According to r²SCAN on HSE06 geometries, the Ge–Nb complex (Ge_Zr–Nb_Zr) in monoclinic ZrO₂ in No. 14 (charge -2, spin 1/2, about C1 symmetry, nucleus: O with 1 Nb at 2.15 Å and 3 Zr at 2.17 to 2.28 Å, 2.15 Å from the atom with the most spin) has a ¹⁷O C_Q of -0.98 MHz and a N↑ − N↓ in the atom's Voronoi cell of 0.027 electrons.